DFT results

BaRuP [P213] by r2SCAN+rVV10 -> total magnetic moment per atom 0.00 μB/atom
tetragonal W₄MnFeB₄ [P4/m, no. 83] by r2SCAN meta-GGA -> total magnetic moment per atom 0.00 μB/atom